DFT results

crystal & symmetry & system & method & remark & result \\
\hline
isolated neutral Ga–Nb atom pair & - & lowest electronic state identified & scalar-relativistic r2SCAN & - & highest occupied orbital energy (1.3 Å apart) -3.90 eV; highest occupied orbital energy (1.4 Å apart) -3.59 eV; highest occupied orbital energy (1.5 Å apart) -4.05 eV; highest occupied orbital energy (1.6 Å apart) -4.07 eV; highest occupied orbital energy (1.8 Å apart) -4.10 eV; highest occupied orbital energy (2 Å apart) -3.97 eV \\
orthorhombic hafnium oxide HfO2 & Pca21 & Ru_i center, under the most favourable growth conditions for the dopant, Δμ_Ru = 0 eV relative to the elemental phase & r2SCAN with HSE06 band edges & a lower state may be missing; not checked against measurements & formation energy with Fermi level at valence band top (charge +3) -2.56 eV; formation energy with Fermi level at valence band top (charge +2) -0.80 eV; formation energy with Fermi level at valence band top (charge +1) 2.80 eV; formation energy with Fermi level at valence band top (charge 0) 6.35 eV; formation energy with Fermi level at valence band top (charge -1) 11.13 eV; formation energy with Fermi level at valence band top (charge -2) 15.60 eV \\
hydroxylated (0001) surface of α-Al2O3 at a bridging OH coverage of 15.3 nm⁻² & - & band of the bend of OH bonded to two Al (the 3rd highest in wavenumber of 3 such; one mode per cell) at the reacting site before the step O-H* + SiMe3(NMe2) → O-SiMe3* + HNMe2, lateral cell size 1.4 nm² & r2SCAN+rVV10 & not checked against measurements; less sure, as it couples to atoms that were held & infrared intensity (per cell, field normal to the surface) 3.8 km/mol \\
aqueous cleavage of the Ti-N bond of Ti(NH2)3-NHTi(NH2)3 (a cluster model of a nitrogen-rich nitride of Ti) by F⁻ & - & 3 extra explicit H2O, [etchant] = 1 M, incoming ligand coordinates to the metal first & PBE0-D3(BJ)/SMD//B3LYP-D4 & this method missed its lab check; no saddle was found, so a constrained structure stands in for it; includes the metal's uptake of water; the metal may hold too few waters; forms with a further bridge, which can be much lower, were left out & Gibbs energy of the second transition state relative to the separated reactants (Ti-N breaks, 25 °C) -245.9 kJ/mol \\
reaction Ru(CH2CHCHCH2)(PhEt)(g) + 24 O3(g) → Ru(s) + 12 CO2(g) + 8 H2(g) + 24 O2(g) & - & PhEt: ethylbenzene & RPBE//rev-vdW-DF2 & this method missed its lab check, putting depositions too far uphill & electronic reaction energy -82.58 eV; reaction free energy with each gas at 1 bar (200 °C) -95.85 eV; reaction free energy with each gas at 1 bar (300 °C) -98.41 eV; reaction free energy with each gas at 1 bar (400 °C) -100.95 eV \\
Hf0.5Zr0.5O2, polar orthorhombic phase (Pca21) & - & (111) layer under equibiaxial strain of +3%, one Hf16Zr16O64 special quasi-random cell, domain-wall-free switching through Pbcm with oxygen displaced across the cation layers & DFT (LDA) & not checked against measurements & switching barrier 177.8 meV per formula unit; spontaneous polarization (half the charge switched along c) 72.5 μC/cm² \\
gas-phase dissociative electron attachment e⁻ + nBuNH2 → nPr⁻ + CH2NH2 & - & parent molecule: butylamine & r2SCAN-D4//ωB97X-D3(BJ) & not checked against measurements & thermochemical threshold energy at 0 K 3.26 eV \\
hydroxylated hexagonal La2O3(0001) with a surface OH concentration of 10.0 × 10¹⁴ cm⁻² & - & reaction O-H* + O-Hf(NEtMe)3* → (O)2Hf(NEtMe)2* + HNEtMe (later ligand exchange; following O-H* + Hf(NEtMe)4 → O-Hf(NEtMe)3* + HNEtMe; the grafted Hf is bonded to one O and one OH of the surface), 1.20 nm² slab cell & ωB97M-V//r2SCAN+rVV10 & r2SCAN+rVV10 missed its lab check on barriers & activation barrier 0.28 eV; reverse barrier (from the adsorbed products) 0.85 eV; overall barrier (largest rise from any state to a later one, desorption included) 0.96 eV \\
hydroxyl-covered wurtzite-type ZnO(0001) bearing 5.6 bridge-bonded OH groups per square nanometer & - & surface O atom (bonded to 2 H and Zn; donating 2 H bonds to O; 0.6 Å above the adsorbate-free surface's top heavy atom) beside reacted SiMe3Cl (split into C3H9Si (on O) and Cl (on Zn)), surface concentration Γ = 0.92 nm⁻² & PBEsol ΔSCF on r2SCAN+rVV10 geometries & its lab check passed, but had no case like this; the slab has an unscreened polarization field; the slab's own field lowers the top's lines by roughly 0.2 eV against the substrate's; other products may be lower & core-level O 1s binding energy (from the vacuum level of the adsorbate-free surface, calibrated to one measured line) 535.50 eV; core-level O 1s binding-energy shift (relative to the substrate's own line) 1.98 eV \\
splitting of chemisorbed SiICH3 into adsorbed SiCH3 and an iodine adatom on Si-terminated C54-type TiSi2(111) & - & - & harmonic transition-state theory on RPBE//rev-vdW-DF2 & - & log10 of the forward rate constant in s⁻¹ (200 °C) 9.8; log10 of the forward rate constant in s⁻¹ (300 °C) 10.3; log10 of the forward rate constant in s⁻¹ (400 °C) 10.7; log10 of the backward rate constant in s⁻¹ (300 °C, per site at unit coverages) 9.6 \\
bare W(110) surface & - & Cl atom (bonded to 3 W of the surface; one of 2 alike) of reacted WCl5 (split into Cl3W (on W) and 2 × Cl (on W)), surface concentration Γ = 0.88 nm⁻² & RPBE ΔSCF on r2SCAN+rVV10 geometries & its lab check passed, but had no case like this; other products may be lower & core-level Cl 2p3/2 binding energy (from the Fermi level, calibrated to one measured line) 199.54 eV \\
amorphous InGaZnO with metal composition In:Ga:Zn = 1:1:2 in atomic ratio & - & - & DFT (r2SCAN) & a learned potential made the glass & share of O atoms with coordination number 2 0 %; share of O atoms with coordination number 3 43 %; share of O atoms with coordination number 4 57 %; share of O atoms with coordination number 5 0 % \\
amorphous InGaZnO4 cooled from the melt at 3 K/ps & - & O atom (neighbours Ga at 1.87 Å (which has 5 O), Zn at 1.91 Å (4 O), In at 2.05 Å (5 O); 2.52 Å from the defect) at interstitial H (charge 0; as H on metal; nearest metals Zn at 1.8 Å, Ga at 2.7 Å, Zn at 2.8 Å, Ga at 3.1 Å and Ga at 3.2 Å) & DFT (r2SCAN) & a learned potential made the glass; this form is never the stable one in HSE06 & net s spin on the atom (in its PAW sphere) 0.003 electrons; net p spin on the atom (in its PAW sphere) 0.054 electrons \\
4H-SiC & - & F_i-F_C associate, 4H polytype, charge +1, spin 1/2, on the quasi-cubic site of C, about C1 symmetry, nucleus: Si with 1 F at 1.76 Å and 3 C at 1.83 to 1.85 Å, 3.51 Å from the atom with the most spin & r2SCAN on HSE06 geometries & probably depends on the cell's size & net spin on the atom (in its Voronoi cell) 0.044 electrons \\
clean Cu(111) vs. SiOCH modelled as methylated a-SiO2 with 2.8 Si-CH3/nm² and 1.4 OH/nm² & - & initial uptake of methoxo(methyl)bis(methylcyclopentadienyl)hafnium with no inhibitor, under 10 Pa of precursor & transition-state theory on r2SCAN+rVV10 (no better than guessing on published processes) & this method missed its lab check on sticking probabilities; first steps on ideal surfaces, not a film's selectivity; one patch of a glass that a learned potential made; the limits are for a further step that takes 1 s or no time; the slab may have a lower form; this approach missed its lab check on selectivity; uptake on Cu(111) may be too high & lower limit of log10 of the uptake rate on Cu(111) over that on SiOCH (150 °C) -2.7; lower limit of log10 of the uptake rate on Cu(111) over that on SiOCH (250 °C) -2.3; lower limit of log10 of the uptake rate on Cu(111) over that on SiOCH (350 °C) -1.7; upper limit of log10 of the uptake rate on Cu(111) over that on SiOCH (150 °C) 2.4; upper limit of log10 of the uptake rate on Cu(111) over that on SiOCH (250 °C) 2.7; upper limit of log10 of the uptake rate on Cu(111) over that on SiOCH (350 °C) 2.5 \\
bare Cu(111) & - & butylphosphonic acid adsorbed, 1.48 nm² cell, gas at 10 Pa & transition-state theory on rev-vdW-DF2//r2SCAN+rVV10 & this method missed its lab check on desorption & log10 of the equilibrium fractional coverage by the intact molecule, ignoring reactions (250 °C) -4.9 \\
AlN(0001), with NH2 on three in four of the top Al atoms and NH3 on the rest & - & F atom (bonded to Al of the surface; accepting an H bond from F, accepting 2 H bonds from N) of reacted F2 (split into HF (with H from the slab, with no bond to the surface) and F (on Al)), coverage 1.00 per nm² & HSE06 ΔSCF on r2SCAN+rVV10 geometries & its lab check passed, but had no case like this; the slab has an unscreened polarization field; the slab's own field lowers the top's lines by roughly 0.55 eV against the substrate's; other products may be lower & core-level F 1s binding energy (from the vacuum level of the adsorbate-free surface, calibrated to one measured line) 689.50 eV \\
filled skutterudite LaOs4P12 & Im-3 & r²SCAN geometry & LAK + Boltzmann transport with a constant mean free path & the same calculation in r2SCAN missed its lab check & apparent carrier density from the size of the mean Hall coefficient at 295 K 0.660 ×10²² cm⁻³; Hall mobility at 295 K per nm of mean free path 2.20 cm²/(V s) \\
Ta-O bond breaking by HCl(aq) in Ta2O5 modeled as a TaO(OH)2-OTaO(OH)2 cluster & - & 3 extra explicit H2O, [preassociated etchant] = 1 M, via initial coordination of the entering group to the metal & ωB97M-V/C-PCM//B3LYP-D4 & this method missed its lab check; rough, as its top isn't a saddle; the metal has fewer neighbors than in many solids, so may react far more easily than its film; the metal may hold too few waters; ωB97M-V's barriers on metals are below measured ones; forms with a further bridge, which can be much lower, were left out & Gibbs energy barrier at 25 °C (largest rise from the reactants or any minimum reached first) 44.3 kJ/mol; log10 of the Eyring rate per bond in s⁻¹ (25 °C, 1 mol/L of preassociated etchant) 5.0 \\
amorphous Ga2O3 & - & O atom (neighbours Ga at 1.83 Å (which has 4 O), Ga at 1.86 Å (4 O), Ga at 1.96 Å (6 O); 3.93 Å from the defect) at an O vacancy holding one H (charge -1; as H on metal; the missing O was bonded to 4 Ga; nearest metals Ga at 1.2 Å, Ga at 1.5 Å, Ga at 3.2 Å, Ga at 3.4 Å and Ga at 3.4 Å) & DFT (r2SCAN) & not checked against measurements; a learned potential made the glass; metals trap two of the electrons, and in HSE06 such forms are almost never as stable as charge +1; without the cell's charged background, about 0.2 eV higher per unit of positive charge; with the core hole its sign may differ & initial-state O 1s binding-energy shift (relative to its element's mean in the defect-free film) -0.63 eV; initial-state O 1s binding-energy shift (relative to the same atom without the defect) -0.69 eV \\
amorphous In-Ga oxide (In:Ga = 1:5) & - & O atom (bonded to 2 In and 1 Ga; 3.61 Å from the defect) at an O vacancy (charge +2; the missing O was bonded to 2 In and 2 Ga; nearest metals Ga at 2.0 Å, In at 2.4 Å, In at 3.0 Å, Ga at 3.1 Å and In at 3.3 Å) & DFT (r2SCAN) & not checked against measurements; a learned potential made the glass; includes a lasting rearrangement of the glass; without the cell's charged background, about 0.2 eV higher per unit of positive charge; with the core hole its sign may differ & initial-state O 1s binding-energy shift (relative to its element's mean in the defect-free film) 0.05 eV; initial-state O 1s binding-energy shift (relative to the same atom without the defect) 0.34 eV \\
orthorhombic hafnium silicide HfSi & Pnma & 0.2 atomic percent excess hafnium & PBEsol + transition-state theory with r2SCAN vibrations & the same calculation in r2SCAN missed its lab check on diffusion in compounds; a lower path may exist & Arrhenius activation energy at 300 °C of the net-transport (not tracer) diffusivity of Hf (along c) 3.53 eV; log10 of the net-transport (not tracer) diffusivity of Hf in cm²/s at 100 °C (along c) -51.2; log10 of the net-transport (not tracer) diffusivity of Hf in cm²/s at 300 °C (along c) -34.5; log10 of the net-transport (not tracer) diffusivity of Hf in cm²/s at 400 °C (along c) -29.9 \\
gas-phase reaction Mo(NMe2)5 → Mo(NMe2)4 + NMe2 & - & - & PBE0-D3(BJ) & - & Mo-N distance to the leaving ligand in the reactant 2.013 Å; total Wiberg-Mayer bond order to the leaving ligand 0.86; relaxed force constant of the bond that breaks 257 N/m; Bader charge on the leaving ligand in the reactant -0.47 e; electronic dissociation energy to unrelaxed fragments 308 kJ/mol \\
reaction H2O2 + Al(OH)2(OAl(OH)2(H2O))(H2O) → Al(OH)2(OOH)(H2O) + Al(OH)3(H2O) in water & - & undissociated solutes at 1 mol L⁻¹ in pure water, no explicit solvent molecules & ωB97M-V/C-PCM//B3LYP-D4 & checked against only a few measurements & Gibbs energy of reaction at 25 °C 62.5 kJ/mol \\